Calculated properties

Formula & Symmetry & Case & Theory & VBM depth below vacuum [eV] \\
\hline
ScInN$_2$(110) surface & P4/mmm, #123 & 6.8-Å-thick slab & r2SCAN & 3.84 \\
Pb$_2$SSe(11-20) surface & R-3m, #166 & 4.3-Å-thick slab & PBEsol & 4.86 \\
B3AlN4 & P3m1 & (11-20) surface, 4.0 Å film & LDA & 5.53 \\
wurtzite AlP(10-10) surface & - & 13.5-Å-thick slab & rSCAN & 6.00 \\
antifluorite Na$_2$Te(110) surface & - & 10.4-Å-thick slab & LDA & 4.87 \\
MgSnCS(11-20) surface & R3m, #160 & 3.8-Å-thick slab & HSE06 & 5.68 \\
GeCrTe$_3$ & - & freestanding sheet & PBEsol & 4.87 \\
GeO2 & - & (001) film, about 7 Å thick, with Sn for the outermost Ge & r2SCAN & 5.88 \\